We ran DFT-r2SCAN on SrCu2O3 (#59) and found that its calculated band-gap energy is 0.00 eV.